Computed values

Q: What does DFT (PBEsol) give for Si3W5 (space group I4/mcm) (W5Si3-type, uniaxial tension along [110], other stress components relaxed) (remark: not checked against measurements; in r2SCAN an instability sets in before the peak)?
A: The engineering strain corresponding to the ideal tensile strength is 15 %.

Q: What does RPBE give for Ru (space group P63/mmc) (in tension along [2-1-13], other stresses relaxed) (remark: not checked against measurements; in r2SCAN an instability sets in before the peak)?
A: The engineering strain corresponding to the ideal tensile strength is 11.1 %.

Q: What does r2SCAN meta-GGA give for SiO2 (space group P42/mnm) (rutile-type structure, in tension along [001], other stresses relaxed) (remark: not checked against measurements; in r2SCAN an instability sets in before the peak)?
A: The engineering strain corresponding to the ideal tensile strength is 25 %.

Task: estimate the DFT (PBEsol) result for SrF2 (space group Fm-3m) (fluorite-type structure, in tension along [100], other stresses relaxed) (remark: not checked against measurements; in r2SCAN an instability sets in before the peak).
Answer: engineering strain corresponding to the ideal tensile strength 50 %